First-principles data

Formula	Space group	Theory	Result
rhombohedral Lu2(CN2)3	R-3c, no. 167	r²SCAN	ε∞ 3.63; lowest Γ-point optical vibrational wavenumber 52 cm^-1; highest zone-centre phonon wavenumber with the longitudinal-optical (LO) correction 2273 cm^-1
orthorhombic BaMg5Au3(0 1 0) surface	Cmcm, no. 63	r²SCAN	surface energy per unit area 0.74 J/m2